Si (silicon), As_Si-Cl_i associate, total magnetic moment 0 μB for q = +2 and 1 μB for q = +1
functional: HISS
remark: one charge is never the lowest (negative U); the pair isn't bound at some charges; such values missed their lab check
full width at half maximum of the emission band at 0 K for electron capture at charge +2: 0.11 eV
full width at half maximum of the emission band at 0 K for hole capture at charge +1: 0.21 eV

GaN (gallium nitride), Be_Ga-V_Ga associate, spin state with total moment 1 μB for defect charge +1 and 0 μB for defect charge 0, metastable form of the defect at charge 0
functional: r²SCAN
remark: the same atoms are lower as another defect; a lower electronic state was found; such values missed their lab check
full width at half maximum of the emission band at 0 K for electron capture at charge +1: 0.39 eV
full width at half maximum of the emission band at 0 K for hole capture at charge 0: 0.38 eV

monoclinic gallium oxide, C_O-H_i associate, 3-fold Ga-coordinated O site, mean distance 1.91 Å, total magnetic moment 1 μB for q = 0 and 0 μB for q = -1
functional: DD-r²SCAN
remark: one charge is never the lowest (negative U); such values missed their lab check
full width at half maximum of the emission band at 0 K for electron capture at charge 0: 0.57 eV

monoclinic ZrO2 in P21/c, As on O's site, on the O site with 3 Zr neighbours at a mean 2.09 Å, net spin 0 μB at charge +3 and 1 μB at charge +2, in a metastable form at charge +3
functional: DD-r²SCAN
remark: it has rearranged away from the named sites; one charge is never the lowest (negative U); the host also self-traps holes; such values missed their lab check
full width at half maximum of the emission band at 0 K for hole capture at charge +2: 0.41 eV

wurtzite AlN in P63mc, Zn on Al's site next to a vacancy of N, net spin 1 μB at charge -1 and 0 μB at charge -2
functional: HSE
remark: such values missed their lab check
full width at half maximum of the emission band at 0 K for hole capture at charge -2: 0.51 eV

c-boron nitride, B_i, total magnetic moment 1 μB for q = 0 and 0 μB for q = -1
functional: DD-r²SCAN
remark: such values missed their lab check
full width at half maximum of the emission band at 0 K for electron capture at charge 0: 0.63 eV
full width at half maximum of the emission band at 0 K for hole capture at charge -1: 0.65 eV

3C-silicon carbide in F-43m, Cu_Si, total magnetic moment 2 μB for q = +1 and 3 μB for q = 0
functional: HSE
remark: the spin is unsure; such values missed their lab check
full width at half maximum of the emission band at 0 K for electron capture at charge +1: 0.30 eV

m-hafnium oxide, C_O-La_Hf associate, O site, CN = 3 (Hf), d_avg = 2.08 Å, M = 2 μB (q = +1), 1 μB (q = 0), metastable at q = 0
functional: HISS
remark: it has rearranged away from the named sites; one charge is never the lowest (negative U); the host also self-traps holes; such values missed their lab check
full width at half maximum of the emission band at 0 K for hole capture at charge 0: 0.55 eV

zinc-blende InP in F-43m, Pd on In's site, net spin 3 μB at charge 0 and 2 μB at charge -1
functional: DD-r²SCAN
remark: the spin is unsure; such values missed their lab check
full width at half maximum of the emission band at 0 K for electron capture at charge 0: 0.13 eV
full width at half maximum of the emission band at 0 K for hole capture at charge -1: 0.12 eV

hexagonal La2O3 in P-3m1, Cr on La's site, net spin 1 μB at charge +2 and 2 μB at charge +1
functional: HSE
remark: such values missed their lab check
full width at half maximum of the emission band at 0 K for electron capture at charge +2: 0.53 eV